Calculated properties

[r2SCAN on r2SCAN+rVV10 geometries] InGaZnO4 (amorphous, 6.9 surface OH per nm²), Zn atom (bonded to 2 C, and to O of the surface) of intact adsorbed ZnMe2, coverage = 0.86/nm2 (remark: one small patch, and a learned potential made the glass; the surface is metastable, as it has a lower form): ground-state Bader charge of Zn = 0.87 e, Bader charge on core-ionised Zn, counting the hole's positive charge = 1.44 e, gain in QTAIM electron population of the adsorbate due to the core hole (exaggerates the charge transfer) = 0.14
[r2SCAN] wurtzite ZnO in P63mc, Au on Zn's site, charge -1: mean Bader charge on 3 Zn atoms at 3.4 Å from the defect centre = 1.27 e, mean Bader charge on 2 Zn atoms at 3.5 Å from the defect centre = 1.28 e, mean Bader charge on 2 Zn atoms at 3.8 Å from the defect centre = 1.27 e, Bader charge of one Zn atom 3.9 Å from the defect center = 1.27 e